Computed values

cubic KAg3ZrSe4 (No. 215), +0.8% uniaxial strain along [110]
functional: PET-OMat-S (machine-learned potential)
average volume per atom: 31.0 Å³ per atom